Computed values

With r²SCAN, we obtain for NaSbP2S6 (P21) an elastic stiffness C44 of 14.1 GPa, an elastic stiffness C55 of 11.6 GPa, an elastic stiffness C66 of 11.0 GPa, an elastic stiffness C15 of 2.2 GPa, an elastic stiffness C25 of 0.4 GPa and an elastic stiffness C35 of 2.5 GPa.
Calculations on BPSe4 (I-4) with r²SCAN yield an elastic stiffness C16 of -0.6 GPa.
Calculations on Ag2Ga2Se3S (C2) with r²SCAN yield an elastic stiffness C44 of 25.0 GPa, an elastic stiffness C55 of 14.3 GPa, an elastic stiffness C66 of 27.4 GPa, an elastic stiffness C15 of -11.1 GPa, an elastic stiffness C25 of -1.1 GPa and an elastic stiffness C35 of -1.9 GPa.
With r²SCAN+rVV10 and r²SCAN, we obtain for Sn2SeS (Pmn21) an elastic stiffness C11 of 80.6 GPa, an elastic stiffness C12 of 14.4 GPa, an elastic stiffness C13 of 32.7 GPa, an elastic stiffness C22 of 54.6 GPa, an elastic stiffness C23 of 17.9 GPa and an elastic stiffness C33 of 35.9 GPa.